DFT results

compound & symmetry & case & functional & remark & result \\
\hline
NaHCN2 & Pbcm & neutral N-on-C antisite, 40-atom cell & SCAN+rVV10 & - & net spin moment of the cell 1 μB; largest spin moment on one atom 0.393 μB \\
Ra2TeF2 & I4/mmm & Sb substituting for Te, 1 in 5 & r2SCAN & - & net spin moment of the cell 1 μB \\
rhodium bromide & - & tellurium dopant on a bromine site ($\mathrm{Te_{Br}}$) in a sheet, 1-in-24 replacement & PBEsol & - & net spin moment of the cell 1 μB; largest spin moment on one atom 0.339 μB \\
rutile (titanium(IV) oxide) & - & iridium dopant on a titanium site ($\mathrm{Ir_{Ti}}$), 1-in-8 replacement & PBEsol & - & net spin moment of the cell 0.996 μB; largest spin moment on one atom 0.463 μB \\
ilmenite-type zinc metasilicate & - & iridium dopant on a silicon site ($\mathrm{Ir_{Si}}$), 1-in-8 replacement & r2SCAN0 & - & net spin moment of the cell 1 μB; largest spin moment on one atom 0.545 μB \\
trigonal CaSrSi & #157 & gallium dopant on a silicon site ($\mathrm{Ga_{Si}}$) (next to 6 Ca and 3 Sr), 1-in-9 replacement & PBEsol+D3(BJ) & doubtful & net spin moment of the cell 0.003 μB; largest spin moment on one atom 0.000 μB \\
InGa2P3 & P3m1 & neutral H interstitial, 36-atom cell & TASK & doubtful & net spin moment of the cell 0.220 μB; largest spin moment on one atom 0.045 μB \\
monoclinic NbV$_2$TiO$_8$ & #6 & fluorine dopant on an oxygen site ($\mathrm{F_{O}}$) (site 4 of 8), 1-in-16 replacement & HSE06 & - & net spin moment of the cell 7 μB; largest spin moment on one atom 1.320 μB \\
tetragonal stannic sulfide & #141 & iridium dopant on a tin site ($\mathrm{Ir_{Sn}}$), 1-in-8 replacement & r2SCAN+D3(BJ) & - & net spin moment of the cell 0.999 μB; largest spin moment on one atom 0.351 μB \\
orthorhombic HfAgYS$_4$ & #74 & tantalum dopant on a hafnium site ($\mathrm{Ta_{Hf}}$), 12.5% Ta substitution & r2SCAN+D3(BJ)-ATM & - & net spin moment of the cell 1 μB; largest spin moment on one atom 0.478 μB \\
SiN2 & Pa-3 & Au substituting for Si, 1 in 8 & r2SCAN & - & net spin moment of the cell 1 μB; largest spin moment on one atom 0.361 μB \\
cubic magnesium dioxide & #205 & sodium dopant on a magnesium site ($\mathrm{Na_{Mg}}$), 1-in-16 replacement & WC & - & net spin moment of the cell 0.986 μB; largest spin moment on one atom 0.067 μB \\
rhombohedral yttrium monoaluminate & #167 & titanium dopant on an yttrium site ($\mathrm{Ti_{Y}}$), 1-in-8 replacement & PBEsol+U & - & net spin moment of the cell 1 μB; largest spin moment on one atom 0.906 μB \\
CaAl2O4 & P21/m & Br substituting for O (site 3 of 4), 1 in 16 & r2SCAN+rVV10 & - & net spin moment of the cell 1 μB; largest spin moment on one atom 0.117 μB \\
monoclinic gallium sesquiselenide & - & titanium dopant on a gallium site ($\mathrm{Ti_{Ga}}$) (site 2 of 2), 1-in-12 replacement & PBEsol & - & net spin moment of the cell 1 μB; largest spin moment on one atom 0.694 μB \\
cation-ordered rock-salt trilithium niobate & - & manganese dopant on a lithium site ($\mathrm{Mn_{Li}}$), 1-in-12 replacement & PBEsol & - & net spin moment of the cell 4 μB; largest spin moment on one atom 3.784 μB \\